1. YTe₃ in No. 63, r2SCAN structure, axes a < c < b: PBEsol + Boltzmann transport with a constant mean free path (remark: not checked against measurements; without dispersion, so weakly bound layers or chains may lie too far apart) Δρ_⊥/ρ_0 (orbital, averaged over three axes, Bλ = 100 T·nm) 1.4 %, Δρ_⊥/ρ_0 (orbital, averaged over three axes, Bλ = 1000 T·nm) 80 %, orbital Δρ/ρ (B ∥ I, three-axis average, Bℓ = 100 T nm) 0.81 %, orbital Δρ/ρ (B ∥ I, three-axis average, Bℓ = 1000 T nm) 16 %
2. CaRh₃B₂ in No. 191, r2SCAN structure: r²SCAN + SOC + Boltzmann transport with a constant mean free path (remark: not checked against measurements) Δρ_⊥/ρ_0 (orbital, averaged over three axes, Bλ = 100 T·nm) 1.6 %, Δρ_⊥/ρ_0 (orbital, averaged over three axes, Bλ = 1000 T·nm) 47 %, orbital Δρ/ρ (B ∥ I, three-axis average, Bℓ = 100 T nm) 0.30 %, orbital Δρ/ρ (B ∥ I, three-axis average, Bℓ = 1000 T nm) 8.9 %
3. Ir5Sn7 in I4mm, r2SCAN structure: r²SCAN + SOC + Boltzmann transport with a constant mean free path (remark: not checked against measurements) Δρ_⊥/ρ_0 (orbital, averaged over three axes, Bλ = 100 T·nm) 1.5 %, Δρ_⊥/ρ_0 (orbital, averaged over three axes, Bλ = 1000 T·nm) 29 %, orbital Δρ/ρ (B ∥ I, three-axis average, Bℓ = 100 T nm) 0.92 %, orbital Δρ/ρ (B ∥ I, three-axis average, Bℓ = 1000 T nm) 17 %
4. LuPdGa₂ in No. 63, r2SCAN structure, axes a < c < b: r²SCAN + SOC + Boltzmann transport with a constant mean free path (remark: not checked against measurements) Δρ_⊥/ρ_0 (orbital, averaged over three axes, Bλ = 100 T·nm) 1.3 %, Δρ_⊥/ρ_0 (orbital, averaged over three axes, Bλ = 1000 T·nm) 33 %, orbital Δρ/ρ (B ∥ I, three-axis average, Bℓ = 100 T nm) 0.36 %, orbital Δρ/ρ (B ∥ I, three-axis average, Bℓ = 1000 T nm) 9.8 %
5. YAg₂ in No. 139, r2SCAN structure: HSE06 + Boltzmann transport with a constant mean free path (remark: not checked against measurements) Δρ_⊥/ρ_0 (orbital, averaged over three axes, Bλ = 100 T·nm) 0.63 %, Δρ_⊥/ρ_0 (orbital, averaged over three axes, Bλ = 1000 T·nm) 23 %, orbital Δρ/ρ (B ∥ I, three-axis average, Bℓ = 100 T nm) 0.28 %, orbital Δρ/ρ (B ∥ I, three-axis average, Bℓ = 1000 T nm) 13 %
6. BaRhIn2 in Cmcm, r2SCAN structure, axes a < c < b: HSE06 + Boltzmann transport with a constant mean free path (remark: not checked against measurements) Δρ_⊥/ρ_0 (orbital, averaged over three axes, Bλ = 100 T·nm) 2.6 %, Δρ_⊥/ρ_0 (orbital, averaged over three axes, Bλ = 1000 T·nm) 56 %, orbital Δρ/ρ (B ∥ I, three-axis average, Bℓ = 100 T nm) 1.0 %, orbital Δρ/ρ (B ∥ I, three-axis average, Bℓ = 1000 T nm) 15 %
7. YZnSn in No. 194, r2SCAN structure: LAK + Boltzmann transport with a constant mean free path (remark: not checked against measurements) Δρ_⊥/ρ_0 (orbital, averaged over three axes, Bλ = 100 T·nm) 1.4 %, Δρ_⊥/ρ_0 (orbital, averaged over three axes, Bλ = 1000 T·nm) 44 %, orbital Δρ/ρ (B ∥ I, three-axis average, Bℓ = 100 T nm) 0.25 %, orbital Δρ/ρ (B ∥ I, three-axis average, Bℓ = 1000 T nm) 4.2 %
8. SrRh₆As₄ in No. 187, r2SCAN structure: LAK + Boltzmann transport with a constant mean free path (remark: not checked against measurements) Δρ_⊥/ρ_0 (orbital, averaged over three axes, Bλ = 100 T·nm) 1.3 %, Δρ_⊥/ρ_0 (orbital, averaged over three axes, Bλ = 1000 T·nm) 40 %, orbital Δρ/ρ (B ∥ I, three-axis average, Bℓ = 100 T nm) 0.71 %, orbital Δρ/ρ (B ∥ I, three-axis average, Bℓ = 1000 T nm) 15 %
9. Nb₂Te₃ in No. 12, r2SCAN structure, axes b < c < a: r²SCAN + SOC + Boltzmann transport with a constant mean free path (remark: not checked against measurements; without dispersion, so weakly bound layers or chains may lie too far apart) Δρ_⊥/ρ_0 (orbital, averaged over three axes, Bλ = 100 T·nm) 3.2 %, Δρ_⊥/ρ_0 (orbital, averaged over three axes, Bλ = 1000 T·nm) 94 %, orbital Δρ/ρ (B ∥ I, three-axis average, Bℓ = 100 T nm) 1.7 %, orbital Δρ/ρ (B ∥ I, three-axis average, Bℓ = 1000 T nm) 33 %
10. TaPt₂ in No. 63, r2SCAN structure, axes c < b < a: r²SCAN + Boltzmann transport with a constant mean free path (remark: not checked against measurements) Δρ_⊥/ρ_0 (orbital, averaged over three axes, Bλ = 100 T·nm) 0.52 %, Δρ_⊥/ρ_0 (orbital, averaged over three axes, Bλ = 1000 T·nm) 25 %, orbital Δρ/ρ (B ∥ I, three-axis average, Bℓ = 100 T nm) 0.27 %, orbital Δρ/ρ (B ∥ I, three-axis average, Bℓ = 1000 T nm) 9.0 %
11. Sr₃Al₂Sn₂ in No. 71, r2SCAN structure, axes a < b < c: PBEsol + Boltzmann transport with a constant mean free path (remark: not checked against measurements) Δρ_⊥/ρ_0 (orbital, averaged over three axes, Bλ = 100 T·nm) 0.74 %, Δρ_⊥/ρ_0 (orbital, averaged over three axes, Bλ = 1000 T·nm) 32 %, orbital Δρ/ρ (B ∥ I, three-axis average, Bℓ = 100 T nm) 0.26 %, orbital Δρ/ρ (B ∥ I, three-axis average, Bℓ = 1000 T nm) 8.5 %
12. C15 TaCr₂, r2SCAN structure: HSE06 + Boltzmann transport with a constant mean free path (remark: not checked against measurements) Δρ_⊥/ρ_0 (orbital, averaged over three axes, Bλ = 100 T·nm) 0.26 %, Δρ_⊥/ρ_0 (orbital, averaged over three axes, Bλ = 1000 T·nm) 13 %, orbital Δρ/ρ (B ∥ I, three-axis average, Bℓ = 100 T nm) 0.11 %, orbital Δρ/ρ (B ∥ I, three-axis average, Bℓ = 1000 T nm) 5.7 %